DFT-PBEsol predicts that CuAl2-type iron distannide has a max. current spin polarization P_max over all directions (e–ph scattering only) of 0.00 %, a magnitude of the mean phonon-limited current spin polarization of 0.00 % and an e-ph-limited resistivity at room temperature, minimised over current direction of 32.32 μΩ-cm. DFT-r2SCAN gives the (001) facet of tetragonal trimanganese silicide in #82 an E_vac − EF of 4.21 eV.